Calculated properties

non-crystalline HfO2 with 6.7 surface OH groups per square nanometer, reaction O-[C4H12NSi]* + MoO2Cl2 → O-MoOCl2(O[C4H12NSi])* at a full inhibitor layer of bis(dimethylamino)dimethylsilane (bound by SiMe2(NMe2)2 + H* → SiC4H12N* + C2H7N; 1.7 per nm²), 1.19 nm² cell by optB88-vdW//r²SCAN+rVV10 (remark: not checked against measurements; one patch of a glass that a learned potential made) → reaction energy from the separated reactants to the adsorbed products -1.14 eV